First-principles data

[PBEsol] Cu2O [#166], +1.2% uniaxial strain along [1-100]: mean transverse strain = -0.583 %
[PBE] ordered HgSe0.5Te0.5 [#115], -1.5% uniaxial strain along [001]: mean transverse strain = 0.630 %
[PBE+D3(BJ)] AlB5N6 [#189], -3% uniaxial strain along [1-100]: mean transverse strain = 0.476 %
[PBEsol] wurtzite GaP [P63mc], +1% uniaxial strain along [11-20]: mean transverse strain = -0.217 %